Simulation summary

Within revTPSS, an ordered In0.4Al0.6P(11-20) slab (R3m) (6.0 Å thick) is found to have a calculated energy band gap of 0.68 eV.